Simulation summary

At the r2SCAN+rVV10 level, a Hf atom (in Cl3Hf; bonded to 3 Cl, and to 3 O of the surface) of the adsorbed product of the step HfCl4 → HfCl3* + Cl* on clean anatase TiO2(101) (surface coverage 0.86 nm⁻²) (remark: the product may have lower forms) shows a minimum bond distance r_min(Hf–Cl) of 2.34 angstrom, a max. Hf-Cl bond distance of 2.61 angstrom, a shortest Hf–O bond length to the surface of 2.02 angstrom, a Hf-O bond length to surface (max) of 2.27 angstrom and a height h above the top non-H atom of the adsorbate-free slab of 1.1 angstrom.
According to r²SCAN, a Si dangling bond (backed by two Si and one O) near the interface of HfO2/SiO2 on Si(001) (0.6 Å into the Si from interface 1, the upper (001) face of Si against SiO2, total charge 0, reaction: Si-H + H2O → Si-OH + H2) (remark: one path at one site in one model; the products have a lower arrangement; only H's modes are counted, with one too many at the saddle; not checked against measurements) has a zero-point energy contribution to the forward reaction barrier for hydrogen (¹H) of -0.002 eV, a zero-point vibrational energy (ZPVE) correction to the forward barrier height, deuterium case of -0.001 eV, a zero-point energy correction to the reverse barrier for hydrogen of 0.115 eV, a zero-point shift of the backward barrier, ²H of 0.081 eV, a zero-point energy of the products minus that of the reactants, with hydrogen of -0.117 eV and a ZPE correction to ΔE_rxn with D in place of H of -0.082 eV.